First-principles data

[GGA-PBEsol] NbTi2ZrN4 in P4mm, Sn_Ti center (site 1 of 2), sublattice concentration 1/8: substitution energy = 6.33 eV
[SevenNet-0 (machine-learned potential)] TiHfMgO5 in Cmc2_1: heat of formation = -3.19 eV atom⁻¹
[r2SCAN meta-GGA] LaPtAs in P63/mmc, P substituting for As, 1 in 12: substitution energy = -0.23 eV
[PET-OMat-S (machine-learned potential)] BiMnO4 in Cmmm, (010) facet, 13.5 Å thick film: surface energy σ = 0.68 J/m2
[r2SCAN meta-GGA] Co9WTa2 in P4/mmm, V_W (q = 0) center, supercell size: 48 atoms: average outward movement of the atoms coordinating the defect site = -0.040 Å, largest displacement of a host atom = 0.080 Å
[r2SCAN meta-GGA] Mg2PN3 in Cmc21, Mn substituting for P, 1 in 6: total spin moment per cell = 1.999 μ_B, maximum site-projected spin moment = 1.813 μ_B
[optPBE-vdW] SnGe2Si3C2 in Pm (remark: doubtful: it includes the strain energy of another functional's geometry): heat of formation = 0.63 eV atom⁻¹
[BEEF-vdW] IrRh5Pt4 in P4/mmm, Au substituting for Rh (site 1 of 3), 10% Au: electronic density of states near the Fermi level (within about 0.4 eV) = 1.590 states/eV per atom
[r2SCAN meta-GGA] BiGa4In in P6/mmm, (11-20) facet, 4.7 Å thick film (remark: doubtful): electronic density of states near the Fermi level (within about 0.2 eV) = 0.396 states/eV per atom
[PET-MAD-S 1.6 (machine-learned potential)] Al2Cu2Pd2ZrHf in P-4m2, Si_Al center (site 1 of 2), sublattice concentration 1/8: substitution energy = 0.51 eV
[r²SCAN+D3(BJ)] Nb2TeSeS2 in Pm: electronic density of states near the Fermi level (within about 0.4 eV) = 0.708 states/eV per atom
[r²SCAN+SOC] PtNbGe in P2_1/m, (010) facet, 7.8 Å thick film (remark: doubtful: it includes the strain energy of another functional's geometry): surface energy σ = 1.89 J/m2
[HSE06 hybrid DFT] Zr3Sb4 in I4/mmm, Nb substituting for Zr (14-fold site), 1 in 15: electronic density of states near the Fermi level (within about 0.4 eV) = 0.420 states/eV per atom
[rev-vdW-DF2] Ga3NiRh2Hf3 in P31m, Ga_Hf (q = 0) center, 27-atom supercell, referenced to the pure elements (remark: doubtful: it includes the strain energy of another functional's geometry): formation energy = 1.60 eV
[GGA-PBEsol] ditantalum silicide in Pnma, Si_Ta (q = 0) center (9-fold site), supercell size: 24 atoms: electronic density of states near the Fermi level (within about 0.4 eV) = 0.372 states/eV per atom
[r2SCAN meta-GGA] AuBaSbSe3 in P2_1/m, Mg_Sb center, sublattice concentration 1/4: lattice parameter along the a axis = 8.721 Å, cell length b = 4.190 Å, c = 10.96 Å, average distance from the impurity site to the 5 nearest atoms = 2.799 Å, relative variation of the volume per atom = 2.171 %